- beta-Ga2O3, pair made of a beryllium dopant on a gallium site and a sulfur dopant on an oxygen site, charge 0, spin 1/2, on the Ga site with 4 O at a mean 1.84 Å and the O site with 3 Ga at a mean 1.91 Å, about Cs symmetry, nucleus: S with 1 Be at 2.17 Å and 2 Ga at 2.32 Å, part of the defect and with the most spin: DFT-HSE06 (remark: this charge is never the stable one; the isotropic part lacks core polarization) smallest-magnitude principal value of the ³³S hyperfine tensor -54.8 MHz, ³³S A-tensor eigenvalue with the middle absolute value -55.9 MHz, ³³S A-tensor eigenvalue with the largest absolute value 170 MHz
- monoclinic HfO2 (P21/c), C on O's site next to S on O's site, charge +1, spin 1/2, on the O site with 3 Hf at a mean 2.08 Å and the O site with 3 Hf at a mean 2.08 Å, about C1 symmetry, nucleus: S with 1 C at 1.72 Å and 4 Hf at 2.42 to 3.06 Å, part of the defect, 1.72 Å from the atom with the most spin: DFT-HSE06 (remark: the isotropic part lacks core polarization) smallest-magnitude principal value of the ³³S hyperfine tensor -13.3 MHz, ³³S A-tensor eigenvalue with the middle absolute value -16.2 MHz, ³³S A-tensor eigenvalue with the largest absolute value 16.2 MHz